At the r2SCAN level, Ba2SrPd4Sn3 (P-4m2) shows an average Bader charge of Ba of 1.27 e, an average Bader charge of Sr of 1.27 e, an average Bader charge of Pd of -0.90 e and an average Bader charge of Sn of -0.08 e.